First-principles data

- bare Pt(111), ordered monolayer of the alkyne C12H5F17 (R-C≡CH → RCC* + ½ H2, R = 1H,1H,2H,2H-perfluorodecyl): BEEF-vdW on rev-vdW-DF2 geometries (remark: not checked against measurements; a small difference, which magnifies errors) ΔE_rxn per additional molecule for a coverage change from 2.50 to 3.00 nm⁻² (exothermic if negative) -1.5 eV, ΔE_rxn per additional molecule for a coverage change from 3.00 to 3.75 nm⁻² (exothermic if negative) -0.9 eV
- ordered Hf0.5Zr0.5O2 (Pc), Ta_Hf–V_Zr center, ordered alloy, lowest-energy configuration for each charge state: HSE06 (remark: its two charges lie on unlike sites or axes; not checked against measurements) (-1/-3) charge transition level above the VBM at -1.5% hydrostatic volume change 1.871 eV, (-1/-3) charge transition level above the VBM at +1.5% hydrostatic volume change 1.773 eV, thermodynamic transition level ε(-1/-3) relative to the valence band maximum under -2% biaxial strain in the (001) plane 1.972 eV, thermodynamic transition level ε(-1/-3) relative to the valence band maximum under +2% biaxial strain in the (001) plane 1.665 eV, ε(-1/-3) − E_VBM under [100] uniaxial stress at -1% strain 1.835 eV, ε(-1/-3) − E_VBM under [100] uniaxial stress at +1% strain 1.803 eV
- crystalline InAlP2 (P-4m2) with 3.4×10²⁰ cm⁻³ of Sn impurities at 3.12% Al-site occupancy, ordered alloy phase, periodic dopants in the neutral charge state, undoped r2SCAN lattice vectors, spin-orbit effects omitted: TASK on r2SCAN geometries (remark: not checked against measurements) conduction valley energy at k = 0.21·Z (from Γ) relative to the CBM in the undoped host 0.109 eV, change upon doping in the energy offset from the CBM of the conduction valley at fractional position 0.21 on the path from Γ to Z -0.012 eV, separation of the R conduction valley above the conduction band edge in the pristine host 0.103 eV, Δ(ER − E_CBM) of the conduction valley at R on doping 0.015 eV
- amorphous Ga-Zn oxide (Ga:Zn = 1:1), O atom (bonded to 2 Ga and 1 Zn at 1.83 to 1.90 Å) (the lower in coupling of 2 such), defect-free, quenched sample 8: LAK on r2SCAN geometries (remark: such values missed their lab check; a learned potential made the glass; the sign means little, as η is near 1) ¹⁷O quadrupole coupling constant (C_Q) -3.20 MHz
- wet-etch step in which aqueous H2O2 breaks the Sc-O bond of the Sc2O3 cluster model Sc(OH)2(H2O)-OSc(OH)2(H2O) while keeping its own O-O bond, alternative path (not the lowest found) with the incoming ligand adding to the metal first, 3 extra explicit waters, 1 M etchant: r2SCAN-D4/SMD//B3LYP-D4 (remark: this method missed its lab check; the metal has fewer neighbors than in many solids, so may react far more easily than its film; the metal may hold too few waters; ωB97M-V's barriers on metals are below measured ones; forms with a further bridge, which can be much lower, were left out) Gibbs free energy barrier at 25 °C (largest rise from the reactants or any preceding minimum) 48.4 kJ/mol
- Si2N2O (Cmc21), B on Si's site next to F on O's site, charge -1, spin 1/2, about C1 symmetry, nucleus: Si with 1 O at 1.63 Å and 3 N at 1.69 to 1.75 Å, 3.26 Å from the atom with the most spin: DD-PBE0 on HSE06 geometries (remark: this charge is never the stable one; the isotropic part lacks core polarization) Si-29 contact hyperfine constant -56.6 MHz, ²⁹Si dipolar hyperfine coupling T (A∥ = a_iso + 2T) -3.81 MHz
- H/ZrN(100) with 7.2 H atoms nm⁻² adsorbed on the originally clean surface, periodic surface cell, 0.84 nm² in area: r2SCAN+rVV10 (remark: a rebuilt layer, which a real surface needn't reach; from a provisional projection) ⟨ICOHP⟩ of H–Zr bonds, added H bound to 2 Zr -2.07 eV, ICOBI-derived mean bond order of H–Zr bonds formed by added H having 2 Zr in the first coordination shell 0.39
- pristine rhodium (111) substrate, O atom (bonded to C and Ti, and to Rh of the surface; one of 3 alike) of intact adsorbed Ti(OMe)4, at a coverage of 1.01/nm²: RPBE ΔSCF on r2SCAN+rVV10 geometries (remark: its lab check passed, but had no case like this) O 1s core-level binding energy (CLBE, Fermi-level reference, aligned to one measured peak) 530.79 eV